DFT results

Calculations on substitutional H on an O site (H_O) in low-density amorphous InGaZnO4 (5.53 g/cm³) (average, 3 sites, each with 2 In + 1 Ga around it) with HSE06 (remark: a learned potential made the glass; not checked against measurements) yield a lowest single-hop barrier (charge +1, from H on metal to a hydroxyl) of 1.15 eV.